{"compound": "amorphous InGaZnO₄ quenched at 3 K/ps", "system": "Zn atom (bonded to 4 O; 3.62 Å from the defect) at an O vacancy (charge 0; the missing O was bonded to 1 In, 1 Ga and 2 Zn; nearest metals Ga at 1.5 Å, Zn at 1.5 Å, In at 2.2 Å, Zn at 2.5 Å and Zn at 3.6 Å)", "method": "LAK on r2SCAN geometries", "remark": "such values missed their lab check; a learned potential made the glass", "quadrupole coupling C_Q of ⁶⁷Zn [MHz]": 31.4}
{"compound": "amorphous In-Zn-O with In:Zn = 1:5", "system": "Zn atom (bonded to 4 O; to 5 O without the defect; 2.27 Å from the defect) at an O vacancy holding one H (charge +1; as H on metal; the missing O was bonded to 4 Zn; nearest metals Zn at 1.8 Å, Zn at 1.8 Å, Zn at 2.4 Å, Zn at 2.9 Å and Zn at 3.1 Å)", "method": "LAK on r2SCAN geometries", "remark": "such values missed their lab check; a learned potential made the glass", "quadrupole coupling C_Q of ⁶⁷Zn [MHz]": -21.4}
{"compound": "non-crystalline In–Ga–Zn oxide with [In]:[Ga]:[Zn] = 1:1:4", "system": "Zn atom (bonded to 4 O; 2.68 Å from the defect) at interstitial H (charge -1; as H on metal; nearest metals Zn at 1.7 Å, Zn at 1.8 Å, Zn at 2.2 Å, Zn at 2.7 Å and Zn at 2.9 Å)", "method": "LAK on r2SCAN geometries", "remark": "such values missed their lab check; a learned potential made the glass; usually not the lowest form at this charge", "quadrupole coupling C_Q of ⁶⁷Zn [MHz]": 23.2}
{"compound": "amorphous In-Zn-O with In:Zn = 1:3", "system": "Zn atom (bonded to 3 O at 1.89 to 1.94 Å), quenched, defect-free, sample ID 2", "method": "HSE06 on r2SCAN geometries", "remark": "such values missed their lab check; a learned potential made the glass", "quadrupole coupling C_Q of ⁶⁷Zn [MHz]": 46.3}
{"compound": "non-crystalline In–Ga–Zn oxide with [In]:[Ga]:[Zn] = 1:1:2", "system": "Zn atom (bonded to 3 O and 1 H; to 4 O without the defect; 1.71 Å from the defect) at an O vacancy holding one H (charge -1; as H on metal; the missing O was bonded to 1 Ga and 2 Zn; nearest metals Ga at 1.8 Å, Zn at 2.0 Å, Zn at 2.6 Å, Zn at 3.2 Å and Zn at 3.7 Å)", "method": "DFT (r2SCAN)", "remark": "such values missed their lab check; a learned potential made the glass; it may ionize in a larger cell; metals trap two of the electrons, and in HSE06 such forms are almost never as stable as charge +1; includes a lasting rearrangement of the glass", "quadrupole coupling C_Q of ⁶⁷Zn [MHz]": -22.3, "field-gradient asymmetry η": 0.67}